Relaxed structures from a DFT study of an adlayer of atomic H on Rh(100)

They can include metastable forms and reference structures, such as a clean host or a free molecule. Learned potentials proposed many of the starting structures, and made any amorphous part.

A slab (H25Rh80), relaxed in rev-vdW-DF2 with the first 48 atoms held:
105
Lattice="10.7803 0 0 0 10.7803 0 0 0 22.5" pbc="T T F"
Rh 0 0 6
Rh 2.695 0 6
Rh 5.39 0 6
Rh 8.085 0 6
Rh 0 2.695 6
Rh 2.695 2.695 6
Rh 5.39 2.695 6
Rh 8.085 2.695 6
Rh 0 5.39 6
Rh 2.695 5.39 6
Rh 5.39 5.39 6
Rh 8.085 5.39 6
Rh 0 8.085 6
Rh 2.695 8.085 6
Rh 5.39 8.085 6
Rh 8.085 8.085 6
Rh 1.347 1.347 7.906
Rh 4.043 1.347 7.906
Rh 6.738 1.347 7.906
Rh 9.433 1.347 7.906
Rh 1.347 4.043 7.906
Rh 4.043 4.043 7.906
Rh 6.738 4.043 7.906
Rh 9.433 4.043 7.906
Rh 1.347 6.738 7.906
Rh 4.043 6.738 7.906
Rh 6.738 6.738 7.906
Rh 9.433 6.738 7.906
Rh 1.347 9.433 7.906
Rh 4.043 9.433 7.906
Rh 6.738 9.433 7.906
Rh 9.433 9.433 7.906
Rh 0 0 9.811
Rh 2.695 0 9.811
Rh 5.39 0 9.811
Rh 8.085 0 9.811
Rh 0 2.695 9.811
Rh 2.695 2.695 9.811
Rh 5.39 2.695 9.811
Rh 8.085 2.695 9.811
Rh 0 5.39 9.811
Rh 2.695 5.39 9.811
Rh 5.39 5.39 9.811
Rh 8.085 5.39 9.811
Rh 0 8.085 9.811
Rh 2.695 8.085 9.811
Rh 5.39 8.085 9.811
Rh 8.085 8.085 9.811
Rh 1.344 1.349 11.717
Rh 4.046 1.347 11.721
Rh 6.727 1.345 11.718
Rh 9.434 1.345 11.715
Rh 4.05 4.043 11.728
Rh 6.739 4.034 11.733
Rh 9.436 4.047 11.718
Rh 1.354 4.052 11.717
Rh 1.343 6.741 11.712
Rh 4.045 6.737 11.71
Rh 6.736 6.732 11.713
Rh 9.434 6.739 11.71
Rh 1.336 9.441 11.734
Rh 4.042 9.435 11.73
Rh 6.728 9.429 11.728
Rh 9.433 9.434 11.728
Rh 2.681 0.019 13.612
Rh 8.072 0.011 13.605
Rh 2.691 2.686 13.605
Rh 8.113 2.675 13.576
Rh 10.773 2.717 13.61
Rh 0 5.41 13.628
Rh 2.695 5.418 13.617
Rh 5.395 5.412 13.627
Rh 8.094 5.399 13.623
Rh 2.69 8.062 13.613
Rh 5.386 8.058 13.624
Rh 8.082 8.054 13.614
Rh 10.776 8.07 13.626
Rh 10.759 0.031 13.72
Rh 5.396 2.696 13.712
Rh 5.381 10.775 13.713
H 3.986 0.095 14.748
H 1.38 0.168 14.748
H 10.506 1.453 14.733
H 1.343 2.592 14.697
H 3.995 2.605 14.739
H 6.805 2.62 14.718
H 2.684 4.048 14.672
H 8.223 4.022 14.673
H 5.397 4.087 14.739
H 10.668 4.054 14.713
H 1.354 5.622 14.714
H 4.04 5.64 14.708
H 6.747 5.616 14.714
H 9.433 5.723 14.695
H 1.35 7.829 14.708
H 4.031 7.831 14.707
H 6.739 7.821 14.707
H 9.423 7.862 14.714
H 0.004 9.403 14.727
H 2.673 9.43 14.671
H 5.382 9.382 14.737
H 8.072 9.422 14.666
H 6.777 0.092 14.75
H 9.351 0.105 14.761
H 5.392 1.35 14.783

A slab (H25Rh80), relaxed in rev-vdW-DF2 with the first 48 atoms held:
105
Lattice="10.7803 0 0 0 10.7803 0 0 0 22.5" pbc="T T F"
Rh 0 0 6
Rh 2.695 0 6
Rh 5.39 0 6
Rh 8.085 0 6
Rh 0 2.695 6
Rh 2.695 2.695 6
Rh 5.39 2.695 6
Rh 8.085 2.695 6
Rh 0 5.39 6
Rh 2.695 5.39 6
Rh 5.39 5.39 6
Rh 8.085 5.39 6
Rh 0 8.085 6
Rh 2.695 8.085 6
Rh 5.39 8.085 6
Rh 8.085 8.085 6
Rh 1.347 1.347 7.906
Rh 4.043 1.347 7.906
Rh 6.738 1.347 7.906
Rh 9.433 1.347 7.906
Rh 1.347 4.043 7.906
Rh 4.043 4.043 7.906
Rh 6.738 4.043 7.906
Rh 9.433 4.043 7.906
Rh 1.347 6.738 7.906
Rh 4.043 6.738 7.906
Rh 6.738 6.738 7.906
Rh 9.433 6.738 7.906
Rh 1.347 9.433 7.906
Rh 4.043 9.433 7.906
Rh 6.738 9.433 7.906
Rh 9.433 9.433 7.906
Rh 0 0 9.811
Rh 2.695 0 9.811
Rh 5.39 0 9.811
Rh 8.085 0 9.811
Rh 0 2.695 9.811
Rh 2.695 2.695 9.811
Rh 5.39 2.695 9.811
Rh 8.085 2.695 9.811
Rh 0 5.39 9.811
Rh 2.695 5.39 9.811
Rh 5.39 5.39 9.811
Rh 8.085 5.39 9.811
Rh 0 8.085 9.811
Rh 2.695 8.085 9.811
Rh 5.39 8.085 9.811
Rh 8.085 8.085 9.811
Rh 4.041 1.346 11.711
Rh 6.74 1.346 11.711
Rh 1.342 1.351 11.72
Rh 9.438 1.351 11.72
Rh 1.342 4.043 11.736
Rh 4.045 4.043 11.719
Rh 6.736 4.043 11.719
Rh 9.438 4.043 11.736
Rh 1.342 6.734 11.72
Rh 4.041 6.74 11.711
Rh 6.74 6.74 11.711
Rh 9.438 6.734 11.72
Rh 1.347 9.433 11.726
Rh 4.043 9.433 11.723
Rh 6.737 9.433 11.723
Rh 9.433 9.433 11.726
Rh 2.701 0.018 13.622
Rh 5.39 0.021 13.62
Rh 8.079 0.018 13.623
Rh 2.712 2.675 13.612
Rh 5.39 2.676 13.619
Rh 8.068 2.675 13.612
Rh 2.713 5.411 13.612
Rh 5.39 5.41 13.619
Rh 8.068 5.411 13.612
Rh 0 8.105 13.63
Rh 2.701 8.068 13.623
Rh 5.39 8.065 13.62
Rh 8.079 8.068 13.622
Rh 0 10.761 13.63
Rh 0 2.684 13.714
Rh 0 5.402 13.714
H 4.048 0.266 14.711
H 6.732 0.266 14.711
H 0.001 1.299 14.741
H 4.046 2.439 14.714
H 6.734 2.439 14.714
H 1.402 2.577 14.741
H 9.378 2.577 14.741
H 2.758 4.043 14.67
H 5.39 4.043 14.68
H 8.023 4.043 14.669
H 1.401 5.508 14.741
H 9.377 5.509 14.741
H 4.046 5.647 14.714
H 6.733 5.647 14.714
H 0 6.788 14.741
H 4.047 7.82 14.711
H 6.732 7.82 14.711
H 1.351 8.136 14.728
H 9.429 8.137 14.728
H 2.812 9.433 14.675
H 5.39 9.434 14.681
H 7.969 9.434 14.675
H 1.351 10.729 14.728
H 9.428 10.729 14.728
H 0.001 4.043 14.78

A slab (H27Rh80), relaxed in rev-vdW-DF2 with the first 48 atoms held:
107
Lattice="10.7803 0 0 0 10.7803 0 0 0 22.5" pbc="T T F"
Rh 0 0 6
Rh 2.695 0 6
Rh 5.39 0 6
Rh 8.085 0 6
Rh 0 2.695 6
Rh 2.695 2.695 6
Rh 5.39 2.695 6
Rh 8.085 2.695 6
Rh 0 5.39 6
Rh 2.695 5.39 6
Rh 5.39 5.39 6
Rh 8.085 5.39 6
Rh 0 8.085 6
Rh 2.695 8.085 6
Rh 5.39 8.085 6
Rh 8.085 8.085 6
Rh 1.347 1.347 7.906
Rh 4.043 1.347 7.906
Rh 6.738 1.347 7.906
Rh 9.433 1.347 7.906
Rh 1.347 4.043 7.906
Rh 4.043 4.043 7.906
Rh 6.738 4.043 7.906
Rh 9.433 4.043 7.906
Rh 1.347 6.738 7.906
Rh 4.043 6.738 7.906
Rh 6.738 6.738 7.906
Rh 9.433 6.738 7.906
Rh 1.347 9.433 7.906
Rh 4.043 9.433 7.906
Rh 6.738 9.433 7.906
Rh 9.433 9.433 7.906
Rh 0 0 9.811
Rh 2.695 0 9.811
Rh 5.39 0 9.811
Rh 8.085 0 9.811
Rh 0 2.695 9.811
Rh 2.695 2.695 9.811
Rh 5.39 2.695 9.811
Rh 8.085 2.695 9.811
Rh 0 5.39 9.811
Rh 2.695 5.39 9.811
Rh 5.39 5.39 9.811
Rh 8.085 5.39 9.811
Rh 0 8.085 9.811
Rh 2.695 8.085 9.811
Rh 5.39 8.085 9.811
Rh 8.085 8.085 9.811
Rh 1.347 1.348 11.705
Rh 4.043 1.348 11.705
Rh 6.735 1.348 11.703
Rh 9.435 1.348 11.703
Rh 1.346 4.048 11.728
Rh 4.044 4.048 11.728
Rh 6.734 4.043 11.72
Rh 9.436 4.043 11.72
Rh 1.348 6.738 11.726
Rh 4.042 6.738 11.726
Rh 6.731 6.738 11.718
Rh 9.439 6.738 11.718
Rh 1.346 9.428 11.728
Rh 4.044 9.428 11.728
Rh 6.734 9.433 11.72
Rh 9.436 9.433 11.72
Rh 2.695 0.031 13.61
Rh 5.393 0.028 13.615
Rh 8.085 0.028 13.605
Rh 10.777 0.028 13.615
Rh 2.695 2.665 13.61
Rh 5.393 2.667 13.614
Rh 8.085 2.668 13.605
Rh 10.777 2.667 13.614
Rh 8.085 5.402 13.6
Rh 8.085 8.074 13.6
Rh 2.695 5.376 13.686
Rh 5.405 5.381 13.697
Rh 10.765 5.381 13.697
Rh 2.695 8.1 13.686
Rh 5.405 8.094 13.697
Rh 10.765 8.094 13.697
H 1.347 0.261 14.699
H 4.042 0.26 14.699
H 6.745 0.258 14.7
H 9.425 0.258 14.7
H 1.347 2.433 14.698
H 4.043 2.434 14.698
H 6.745 2.436 14.7
H 9.425 2.436 14.7
H 2.695 3.986 14.719
H 5.423 3.99 14.725
H 8.085 4.034 14.661
H 10.748 3.99 14.725
H 6.791 5.498 14.746
H 9.379 5.499 14.746
H 2.695 6.738 14.746
H 6.791 7.977 14.745
H 9.379 7.977 14.745
H 8.085 9.442 14.661
H 2.695 9.49 14.719
H 5.423 9.486 14.725
H 10.748 9.486 14.726
H 1.344 5.356 14.764
H 4.046 5.356 14.764
H 0.038 6.739 14.759
H 5.353 6.738 14.759
H 1.344 8.12 14.764
H 4.046 8.12 14.764

A slab (H27Rh80), relaxed in rev-vdW-DF2 with the first 48 atoms held:
107
Lattice="10.7803 0 0 0 10.7803 0 0 0 22.5" pbc="T T F"
Rh 0 0 6
Rh 2.695 0 6
Rh 5.39 0 6
Rh 8.085 0 6
Rh 0 2.695 6
Rh 2.695 2.695 6
Rh 5.39 2.695 6
Rh 8.085 2.695 6
Rh 0 5.39 6
Rh 2.695 5.39 6
Rh 5.39 5.39 6
Rh 8.085 5.39 6
Rh 0 8.085 6
Rh 2.695 8.085 6
Rh 5.39 8.085 6
Rh 8.085 8.085 6
Rh 1.347 1.347 7.906
Rh 4.043 1.347 7.906
Rh 6.738 1.347 7.906
Rh 9.433 1.347 7.906
Rh 1.347 4.043 7.906
Rh 4.043 4.043 7.906
Rh 6.738 4.043 7.906
Rh 9.433 4.043 7.906
Rh 1.347 6.738 7.906
Rh 4.043 6.738 7.906
Rh 6.738 6.738 7.906
Rh 9.433 6.738 7.906
Rh 1.347 9.433 7.906
Rh 4.043 9.433 7.906
Rh 6.738 9.433 7.906
Rh 9.433 9.433 7.906
Rh 0 0 9.811
Rh 2.695 0 9.811
Rh 5.39 0 9.811
Rh 8.085 0 9.811
Rh 0 2.695 9.811
Rh 2.695 2.695 9.811
Rh 5.39 2.695 9.811
Rh 8.085 2.695 9.811
Rh 0 5.39 9.811
Rh 2.695 5.39 9.811
Rh 5.39 5.39 9.811
Rh 8.085 5.39 9.811
Rh 0 8.085 9.811
Rh 2.695 8.085 9.811
Rh 5.39 8.085 9.811
Rh 8.085 8.085 9.811
Rh 1.345 1.348 11.727
Rh 4.037 1.348 11.716
Rh 6.737 1.348 11.702
Rh 9.441 1.348 11.72
Rh 1.345 4.04 11.736
Rh 4.042 4.038 11.72
Rh 6.736 4.045 11.71
Rh 9.438 4.043 11.73
Rh 1.342 6.738 11.72
Rh 4.04 6.738 11.704
Rh 6.738 6.738 11.7
Rh 9.441 6.738 11.718
Rh 1.345 9.435 11.736
Rh 4.042 9.438 11.72
Rh 6.736 9.43 11.71
Rh 9.438 9.432 11.73
Rh 5.407 0.017 13.607
Rh 8.066 0.019 13.603
Rh 5.407 2.679 13.607
Rh 8.066 2.677 13.602
Rh 2.715 5.414 13.608
Rh 5.393 5.413 13.609
Rh 8.065 5.412 13.602
Rh 2.715 8.062 13.608
Rh 5.393 8.063 13.609
Rh 8.066 8.064 13.602
Rh 2.714 2.7 13.692
Rh 10.764 2.697 13.7
Rh 10.777 5.397 13.704
Rh 10.777 8.079 13.705
Rh 2.714 10.775 13.692
Rh 10.764 10.778 13.7
H 4.101 0.102 14.739
H 9.367 0.103 14.737
H 6.737 0.267 14.712
H 6.737 2.428 14.711
H 4.101 2.593 14.739
H 9.368 2.592 14.737
H 5.426 4.046 14.668
H 8.016 4.045 14.66
H 2.762 4.091 14.718
H 1.399 5.492 14.73
H 9.37 5.488 14.731
H 4.054 5.653 14.706
H 6.734 5.653 14.706
H 4.054 7.823 14.706
H 6.734 7.822 14.706
H 1.399 7.983 14.73
H 9.371 7.988 14.731
H 2.762 9.385 14.718
H 5.426 9.43 14.668
H 8.016 9.432 14.66
H 0.031 1.348 14.775
H 2.669 1.348 14.76
H 1.355 2.73 14.755
H 10.749 4.047 14.781
H 10.774 6.738 14.791
H 10.749 9.428 14.781
H 1.355 10.744 14.755

A slab (H27Rh80), relaxed in rev-vdW-DF2 with the first 48 atoms held:
107
Lattice="10.7803 0 0 0 10.7803 0 0 0 22.5" pbc="T T F"
Rh 0 0 6
Rh 2.695 0 6
Rh 5.39 0 6
Rh 8.085 0 6
Rh 0 2.695 6
Rh 2.695 2.695 6
Rh 5.39 2.695 6
Rh 8.085 2.695 6
Rh 0 5.39 6
Rh 2.695 5.39 6
Rh 5.39 5.39 6
Rh 8.085 5.39 6
Rh 0 8.085 6
Rh 2.695 8.085 6
Rh 5.39 8.085 6
Rh 8.085 8.085 6
Rh 1.347 1.347 7.906
Rh 4.043 1.347 7.906
Rh 6.738 1.347 7.906
Rh 9.433 1.347 7.906
Rh 1.347 4.043 7.906
Rh 4.043 4.043 7.906
Rh 6.738 4.043 7.906
Rh 9.433 4.043 7.906
Rh 1.347 6.738 7.906
Rh 4.043 6.738 7.906
Rh 6.738 6.738 7.906
Rh 9.433 6.738 7.906
Rh 1.347 9.433 7.906
Rh 4.043 9.433 7.906
Rh 6.738 9.433 7.906
Rh 9.433 9.433 7.906
Rh 0 0 9.811
Rh 2.695 0 9.811
Rh 5.39 0 9.811
Rh 8.085 0 9.811
Rh 0 2.695 9.811
Rh 2.695 2.695 9.811
Rh 5.39 2.695 9.811
Rh 8.085 2.695 9.811
Rh 0 5.39 9.811
Rh 2.695 5.39 9.811
Rh 5.39 5.39 9.811
Rh 8.085 5.39 9.811
Rh 0 8.085 9.811
Rh 2.695 8.085 9.811
Rh 5.39 8.085 9.811
Rh 8.085 8.085 9.811
Rh 1.357 1.348 11.695
Rh 4.043 1.348 11.702
Rh 6.729 1.347 11.695
Rh 9.433 1.348 11.684
Rh 1.343 4.043 11.729
Rh 4.043 4.048 11.723
Rh 6.742 4.043 11.729
Rh 9.433 4.052 11.719
Rh 1.345 6.738 11.731
Rh 4.043 6.738 11.728
Rh 6.74 6.738 11.732
Rh 9.433 6.738 11.728
Rh 1.343 9.433 11.729
Rh 4.043 9.428 11.723
Rh 6.742 9.433 11.729
Rh 9.433 9.423 11.719
Rh 2.693 0.031 13.61
Rh 5.393 0.031 13.61
Rh 8.098 0.035 13.584
Rh 10.768 0.036 13.584
Rh 2.693 2.664 13.61
Rh 5.393 2.664 13.61
Rh 8.098 2.66 13.584
Rh 10.768 2.66 13.584
Rh 2.694 5.376 13.69
Rh 5.392 5.376 13.69
Rh 8.088 5.367 13.695
Rh 10.777 5.367 13.695
Rh 2.693 8.1 13.69
Rh 5.392 8.1 13.69
Rh 8.088 8.109 13.695
Rh 10.777 8.109 13.695
H 9.43 1.343 14.262
H 1.332 0.255 14.68
H 4.043 0.267 14.693
H 6.754 0.255 14.68
H 1.332 2.442 14.68
H 4.043 2.428 14.694
H 6.754 2.442 14.68
H 2.694 3.982 14.72
H 5.392 3.982 14.72
H 8.169 3.967 14.719
H 10.697 3.967 14.719
H 0.017 6.738 14.743
H 2.691 6.738 14.747
H 5.394 6.738 14.747
H 8.069 6.738 14.743
H 2.694 9.494 14.72
H 5.392 9.494 14.72
H 8.169 9.508 14.719
H 10.697 9.508 14.719
H 1.347 5.347 14.773
H 6.739 5.346 14.772
H 4.043 5.363 14.768
H 9.433 5.403 14.777
H 1.347 8.129 14.773
H 4.043 8.112 14.768
H 6.738 8.129 14.773
H 9.433 8.072 14.777

A slab (H27Rh80), relaxed in rev-vdW-DF2 with the first 48 atoms held:
107
Lattice="10.7803 0 0 0 10.7803 0 0 0 22.5" pbc="T T F"
Rh 0 0 6
Rh 2.695 0 6
Rh 5.39 0 6
Rh 8.085 0 6
Rh 0 2.695 6
Rh 2.695 2.695 6
Rh 5.39 2.695 6
Rh 8.085 2.695 6
Rh 0 5.39 6
Rh 2.695 5.39 6
Rh 5.39 5.39 6
Rh 8.085 5.39 6
Rh 0 8.085 6
Rh 2.695 8.085 6
Rh 5.39 8.085 6
Rh 8.085 8.085 6
Rh 1.347 1.347 7.906
Rh 4.043 1.347 7.906
Rh 6.738 1.347 7.906
Rh 9.433 1.347 7.906
Rh 1.347 4.043 7.906
Rh 4.043 4.043 7.906
Rh 6.738 4.043 7.906
Rh 9.433 4.043 7.906
Rh 1.347 6.738 7.906
Rh 4.043 6.738 7.906
Rh 6.738 6.738 7.906
Rh 9.433 6.738 7.906
Rh 1.347 9.433 7.906
Rh 4.043 9.433 7.906
Rh 6.738 9.433 7.906
Rh 9.433 9.433 7.906
Rh 0 0 9.811
Rh 2.695 0 9.811
Rh 5.39 0 9.811
Rh 8.085 0 9.811
Rh 0 2.695 9.811
Rh 2.695 2.695 9.811
Rh 5.39 2.695 9.811
Rh 8.085 2.695 9.811
Rh 0 5.39 9.811
Rh 2.695 5.39 9.811
Rh 5.39 5.39 9.811
Rh 8.085 5.39 9.811
Rh 0 8.085 9.811
Rh 2.695 8.085 9.811
Rh 5.39 8.085 9.811
Rh 8.085 8.085 9.811
Rh 1.343 1.348 11.731
Rh 4.04 1.349 11.719
Rh 6.74 1.343 11.71
Rh 9.438 1.344 11.725
Rh 1.347 4.04 11.732
Rh 4.044 4.04 11.719
Rh 6.736 4.042 11.707
Rh 9.44 4.043 11.724
Rh 1.34 6.736 11.722
Rh 4.042 6.736 11.705
Rh 6.739 6.741 11.697
Rh 9.438 6.74 11.717
Rh 1.343 9.434 11.734
Rh 4.04 9.435 11.715
Rh 6.737 9.435 11.714
Rh 9.434 9.435 11.732
Rh 8.07 5.394 13.54
Rh 5.39 0.014 13.602
Rh 5.407 2.686 13.612
Rh 8.074 2.723 13.606
Rh 2.716 5.414 13.606
Rh 5.407 5.414 13.617
Rh 2.713 8.06 13.607
Rh 5.39 8.059 13.605
Rh 8.061 8.055 13.605
Rh 8.063 0.002 13.692
Rh 2.715 2.7 13.692
Rh 10.768 2.707 13.698
Rh 10.767 5.395 13.71
Rh 10.775 8.073 13.703
Rh 2.711 10.775 13.692
Rh 10.774 10.775 13.695
H 4.096 0.11 14.745
H 6.681 0.143 14.747
H 8.112 1.397 14.703
H 4.099 2.58 14.742
H 6.746 2.743 14.731
H 9.374 2.847 14.737
H 2.758 4.092 14.718
H 5.363 4.053 14.671
H 9.347 5.375 14.722
H 1.399 5.508 14.723
H 6.768 5.517 14.711
H 4.056 5.659 14.7
H 4.053 7.817 14.704
H 6.723 7.776 14.698
H 1.397 7.973 14.728
H 9.371 7.969 14.73
H 2.756 9.384 14.717
H 5.398 9.425 14.662
H 8.01 9.383 14.706
H 2.662 1.347 14.759
H 10.754 1.353 14.767
H 1.358 2.712 14.756
H 0.041 4.053 14.786
H 10.746 6.734 14.795
H 10.773 9.422 14.776
H 1.356 10.755 14.761
H 9.409 10.762 14.766
